{"compound": "gaseous GeH3(CF3)", "system": "name: (trifluoromethyl)germane", "method": "binary-encounter-Bethe (BEB) theory on G0W0 levels//ωB97X-D3(BJ)", "remark": "this method missed its lab check", "peak value of the total electron ionisation cross-section Q_ion [Å²]": 9.13}
{"compound": "gaseous Ge(GeH3)Cl3", "system": "name: trichloro(germyl)germane", "method": "binary-encounter-Bethe (BEB) theory on Hartree-Fock orbitals with an ωB97M-V threshold", "remark": "this method missed its lab check", "peak value of the total electron ionisation cross-section Q_ion [Å²]": 16.1}
{"compound": "gaseous TaCl4Br", "system": "name: bromotetrachlorotantalum", "method": "binary-encounter-Bethe (BEB) theory on G0W0 levels//ωB97X-D3(BJ)", "remark": "not checked against measurements", "peak value of the total electron ionisation cross-section Q_ion [Å²]": 21.9, "electron impact energy at maximum σ_ion [eV]": 68}
{"compound": "gaseous SiMe", "system": "name: methylsilicon", "method": "binary-encounter-Bethe (BEB) theory on G0W0 levels//ωB97X-D3(BJ)", "remark": "this method missed its lab check", "peak value of the total electron ionisation cross-section Q_ion [Å²]": 7.65}